First-principles data

Q: What does r²SCAN give for Sn-119 Mossbauer data on La₈In₃Sn in Pmmn?
A: The mean isomer shift against CaSnO3 or SnO2 is 1.85 mm/s.

Q: What does r²SCAN give for Sc₂PTe in R3̄m?
A: The theoretical band gap with spin-orbit coupling is 0.00 eV.